First-principles data

compound; space group; case; method; remark; result
In-Zn-O in the amorphous phase (In:Zn at. ratio 1:5); -; "11 O atoms (those within 4 Å of the defect) at interstitial H (charge -1; as H on metal; nearest metals Zn at 1.7 Å, Zn at 1.7 Å, Zn at 2.1 Å, Zn at 2.6 Å and In at 3.1 Å)"; DFT (r2SCAN); "not checked against measurements; a learned potential made the glass; usually not the lowest form at this charge; without the cell's charged background, about 0.2 eV higher per unit of positive charge"; mean initial-state chemical shift in O 1s binding energy with respect to the same sites in the defect-free host -0.11 eV
F-Ge(111) surface with each top Ge atom singly terminated; -; "etch step (*Ge)GeF3 + H2O(g) → *GeH + GeF3(OH)(g) (H2O breaking the last Ge-Ge back bond; once the site has reacted with 2 F2), 1.25 nm² cell"; transition-state theory on RPBE//r²SCAN+rVV10; "r2SCAN+rVV10 missed its lab check on barriers; a higher saddle may lie on the way; an adsorbed atom starts beneath the surface; other bonds change too"; "log10 reaction rate (s⁻¹ per free site, from gas, 1 Torr, 25 °C) -4.5; log10 reaction rate (s⁻¹ per free site, from gas, 1 Torr, 250 °C) -1.7; log10 reaction rate (s⁻¹ per free site, from gas, 1 Torr, 600 °C) -0.2"
amorphous In-Ga oxide (In:Ga = 2:1); -; "O atom (bonded to 1 In and 2 Ga; 2.52 Å from the defect) at an O vacancy with one H 2.6 Å away (charge -1; as H on metal; the missing O was bonded to 3 In and 1 Ga; the metals nearest to the vacant site are In at 1.7 Å, Ga at 2.2 Å, In at 2.2 Å, Ga at 2.5 Å and Ga at 3.5 Å)"; DFT (r2SCAN); "not checked against measurements; a learned potential made the glass; metals trap two of the electrons, and in HSE06 such forms are almost never as stable as charge +1; without the cell's charged background, about 0.2 eV higher per unit of positive charge; with the core hole its sign may differ"; "initial-state oxygen 1s core-electron binding energy minus its mean value in the film without defects 0.67 eV; initial-state O 1s core-level binding energy shift relative to the same atom in the defect-free structure 0.12 eV"
monoclinic gallium(III) oxide; -; N-vacancy pair (N_{O}–V_{O}), on the O site with 3 Ga neighbours at a mean 1.91 Å and the O site with 4 Ga neighbours at a mean 2.01 Å, net spin 0 μB at charge +1 and 1 μB at charge 0, in a metastable form at charge +1; HISS; "one charge is never the lowest (negative U); one vibration describes it poorly; from an extrapolated curve; such values missed their lab check"; dimensionless Huang–Rhys coupling constant S for the defect relaxing in charge state 0 from its charge +1 geometry 96
Cl_i in a-In-Ga-Zn-O (In:Ga:Zn = 3:1:1); -; at a site where it rests at charge -1 as a chloride ion, with Cl bonded to In at 2.52 Å, In at 2.56 Å, In at 2.71 Å, Fermi level at the conduction band minimum, against ½Cl2; HSE06 (relaxed in HSE06); "a learned potential made the glass; not checked against measurements; one site in one model; includes a lasting rearrangement of the glass"; charged-state formation energy (q = -1) -0.70 eV
hafnium disulfide; #164; 1T polytype, in tension along [0001], other stresses relaxed; rev-vdW-DF2; not checked against measurements; engineering strain at the peak of the tensile stress–strain curve 12.5 %
amorphous mixed oxide of indium, gallium and zinc in the atomic proportions 1:1:2; -; "Zn atom (bonded to 4 O; 2.59 Å from the defect) at interstitial H (charge -1; as a hydroxyl; nearest metals Zn at 2.4 Å, Zn at 2.5 Å, Zn at 2.6 Å, Zn at 2.7 Å and In at 2.8 Å)"; LAK on r²SCAN geometries; "such values missed their lab check; a learned potential made the glass; it may ionize in a larger cell; metals trap two of the electrons, and in HSE06 such forms are almost never as stable as charge +1"; ⁶⁷Zn NMR quadrupolar coupling parameter C_Q 22.1 MHz
reaction O2* → 2 O* on Ru(10-15) precovered with 2.2 tmm per nm²; -; 1.35 nm² cell, tmm: trimethylenemethane; r²SCAN+rVV10//rev-vdW-DF2; "the same calculation in rev-vdW-DF2 missed its lab check on clean surfaces' barriers; the layer rearranges into a lower form than its reference; an adsorbed state may be short-lived; it may split as it lands; counts from the reactant's rearranged layer; the search may have missed a lower arrangement of the layer; no saddle was found on the path"; barrier along the proposed path, relative to the adsorbed reactant 0.00 eV
IGZO; #10; substitutional Ir on the Ga site (Ir_{Ga}), Ga and Zn ordered in rows, charge 0, spin 1, about Cs symmetry, nucleus: Zn with 4 O at 1.96 to 2.00 Å, 3.44 Å from the atom with the most spin, mean of 2 alike; PBEsol on HSE06 geometries; the isotropic part lacks core polarization; "⁶⁷Zn Fermi contact parameter a 7.36 MHz; Zn-67 anisotropic HFCC A_dip (A∥ = A_iso + 2A_dip) 0.73 MHz"
gas-phase adduct of NiCl2 with Si2Cl6 preceding the silylation step that forms Ni(SiCl3)Cl and SiCl4; -; triplet; ωB97X-D3(BJ); -; "entropy change from the isolated reactants at 298 K and 1 bar -158.4 J/(mol K); bond length d_Ni–Cl of the additional bond between the two reacting species 2.43 Å; Mayer bond order for the additional inter-reactant Ni-Cl bond 0.37; sum of Hirshfeld atomic charges Σq over the fragment from reactant 1 -0.28 e; net spin population on the first reactant fragment 1.89"
gaseous Cr(CO)4(CNMe); -; name: tetracarbonyl(methyl isocyanide)chromium; PBE0-D3(BJ)//ωB97X-D3(BJ); the double hybrid and the other functionals disagree; IP_vert 7.31 eV
NH on Ir(100); -; 1.19 nm² cell; rev-vdW-DF2; "the surface itself rearranges; at best metastable in rev-vdW-DF2; a forced packing, past saturation"; "work function for an areal density of 14.3 adsorbates per nm² 3.17 eV; mean atoms-in-molecules (Bader) net charge per adsorbate at 14.3 per square nanometre -0.57 e"
cubic yttria; -; substitutional Sb on the Y site (Sb_{Y}), charge -3, spin 1/2, on the Y site with 6 O at a mean 2.28 Å, about C2 symmetry, nucleus: Y with 6 O at 2.18 to 2.37 Å, 3.29 Å from the atom with the most spin, mean of 2 alike; r²SCAN on HSE06 geometries; "this charge is never the stable one; the isotropic part lacks core polarization"; "isotropic HFCC of ⁸⁹Y -4.75 MHz; axial component b of the ⁸⁹Y hyperfine tensor (where A∥ = a + 2b) -0.78 MHz"
a-Si2N2O with NH2, OH and NH at 1.7, 3.4 and 3.4 per nm² respectively, after adsorption of 3.4 HF per nm²; -; 1.18 nm² cell; r²SCAN+rVV10; "a rebuilt layer, which a real surface needn't reach; one patch of a glass that a learned potential made; the starting surface has a lower form"; "initial mean Bader charge of surface Si later bonded to 1 added F 3.28 e; post-modification mean Bader charge of surface Si bound to 1 added F 3.31 e; mean length of the intact back bonds to N, O before the modification (surface Si bonded to 1 F of the added atoms) 1.697 Å; mean length of the intact back bonds to N, O after the modification (surface Si bonded to 1 F of the added atoms) 1.676 Å"
amorphous In-Ga-Zn oxide (In:Ga:Zn = 1:4:1); -; "O atom (bonded to 2 Ga and 1 Zn; 3.32 Å from the defect) at interstitial H (charge -1; as a hydroxyl; nearest metals Ga at 2.4 Å, In at 2.7 Å, Ga at 3.0 Å, Ga at 3.3 Å and Ga at 3.4 Å)"; HSE06 on r²SCAN geometries; "such values missed their lab check; a learned potential made the glass; metals trap two of the electrons, and in HSE06 such forms are almost never as stable as charge +1; includes a lasting rearrangement of the glass"; electric quadrupole coupling constant C_Q of the O-17 nucleus 4.92 MHz
diamond(111) surface, 1 ML F (one per top C atom); -; etch step (*C)3CF + F(g) → (*C)2CF2 + *C• (F• breaking the C-C back bond), 0.88 nm² cell; r²SCAN+rVV10; -; Bader charge on the reacting F atom in the transition state -0.45 e